Calculated properties

At the TASK level, O-deficient site (V_O) with added F close to the a-La2O3/a-SiO2 interface (distance from interface 1 into the amorphous SiO2: 0.3 Å) (remark: one site in one model; a metastable level in HSE06; the glass itself may hold the carrier; the same calculation in HSE06 missed its lab check) shows a defect level (+1/0) above EV of a-La2O3 of 4.07 eV.

At the r2SCAN level, an O atom (bonded to 1 In, 1 Ga and 2 Zn; 3.17 Å from the defect) at an O vacancy with one H 4.0 Å away (charge -1; as H on metal; the missing O was bonded to 1 In, 1 Ga and 1 Zn; the metals nearest to the vacant site are Ga at 1.4 Å, In at 1.7 Å, Zn at 2.2 Å, Zn at 3.3 Å and In at 3.5 Å) in a-InGaZnO4 (remark: not checked against measurements; a learned potential made the glass; metals trap two of the electrons, and in HSE06 such forms are almost never as stable as charge +1; without the cell's charged background, about 0.2 eV higher per unit of positive charge; with the core hole its sign may differ) shows a ΔEB(O 1s, initial state) with respect to the pristine-film O average of 0.08 eV and an initial-state ΔBE(O 1s) vs. the same atom without the defect of -0.01 eV.

At the r2SCAN+rVV10//rev-vdW-DF2 level, CH3I adsorbate on NiAl(100), Al-terminated (remark: the same calculation in rev-vdW-DF2 missed its lab check on binding energies) shows a harmonic Gibbs free energy of adsorption at 10 Pa and 200 °C of 0.34 eV, a harmonic Gibbs free energy of adsorption at 10 Pa and 300 °C of 0.55 eV and a harmonic Gibbs free energy of adsorption at 10 Pa and 400 °C of 0.76 eV.

At the HSE06 on r2SCAN geometries level, an O atom (bonded to 3 Ga; 3.02 Å from the defect) at an O vacancy holding one H (charge +1; as H on metal; the missing O was bonded to 3 Ga; nearest metals Ga at 1.9 Å, Ga at 2.0 Å, Ga at 2.4 Å, Ga at 2.8 Å and Ga at 3.6 Å) in amorphous Ga2O3 (remark: such values missed their lab check; a learned potential made the glass) shows a NQCC C_Q for ¹⁷O of 5.06 MHz.

At the LAK on r2SCAN geometries level, an O atom (bonded to 2 Ga and 1 Zn; 2.91 Å from the defect) at an O vacancy holding one H (charge -1; as H on metal; the missing O was bonded to 2 In and 2 Zn; nearest metals Zn at 1.7 Å, In at 1.8 Å, Zn at 2.0 Å, In at 2.4 Å and In at 3.5 Å) in amorphous In-Ga-Zn-O (In:Ga:Zn = 2:1:3) (remark: such values missed their lab check; a learned potential made the glass; it may ionize in a larger cell; metals trap two of the electrons, and in HSE06 such forms are almost never as stable as charge +1) shows a NQCC C_Q for ¹⁷O of 4.29 MHz.

According to r2SCAN+rVV10, the band of the Si-C stretch of CH3 bonded to Si (mixed with the wag of SiH2 bonded to C and Ge; one mode per cell) at the reacting site after the step SiH3CH3(g) → SiH2CH3* + H* (at two bonded surface atoms (bare Ge and bare Ge)) on otherwise H-covered Si(110) (1.3 nm² cell) (remark: the product may have lower forms) has a wave number (harmonic) of 710 cm⁻¹ and a harmonic frequency with H replaced by D of 633 cm⁻¹.

At the DD-PBE0 on HSE06 geometries level, the point defect Co(Si) in zincblende SiGe (an ordered alloy, charge 0, spin 1/2, about C3v symmetry, nucleus: Ge with 3 Si at 2.39 to 2.41 Å and 1 Co at 2.40 Å, 2.4 Å from the atom with the most spin, mean of 3 alike) (remark: may be spin-contaminated) shows a site spin magnetisation (Voronoi-cell integration) of -0.070 electrons.

According to DLPNO-CCSD(T)/CBS//B3LYP-D4 plus ωB97M-V/SMD solvation, the aqueous cleavage of the Si-Si bond of Si(OH)3-SiH2PH2 (a cluster model of phosphorus-doped silicon) by HF (3 additional explicit water molecules, 1 M etchant, associative mechanism) (remark: this method missed its lab check) has a G(reactant complex) − G(separated reactants) at 25 °C of 28.1 kJ mol⁻¹, a ΔG_TS1 relative to the sum of the isolated reactants (Si–F bond making, T = 25 °C) of 64.0 kJ mol⁻¹, a relative Gibbs energy of intermediate 1 (adduct, 25 °C, separated reactants = 0) of 45.3 kJ mol⁻¹, a Gibbs free energy of TS2 (Si–Si bond cleavage) relative to the separated reactants at 25 °C of 85.5 kJ mol⁻¹, a G(INT2) − G(separated reactants) at 25 °C (bond broken, new group on the center) of 62.6 kJ mol⁻¹ and a Gibbs free energy of TS3 (H transfer) relative to the separated reactants at 25 °C of 63.5 kJ mol⁻¹.